With DFT (PBEsol), we obtain for Al4NAsSb2 (space group R3m) a lowest ω_opt(Γ) (< 0 if imaginary) of -59.61 cm⁻¹.